{"compound": "bixbyite O3Y2", "system": "F_O–H_i center, charge -1, spin 1/2, about C1 symmetry, nucleus: Y with 6 O at 2.25 to 2.37 Å, 3.74 Å from the atom with the most spin", "method": "HSE", "remark": "hardly checked against measurements for such a metal; the orbital term is left out, and may be large; the isotropic part lacks core polarization", "isotropic part of the ⁸⁹Y hyperfine tensor [MHz]": -21.5, "Y-89 axial HFCC b (A∥ = a_iso + 2b) [MHz]": -2.75}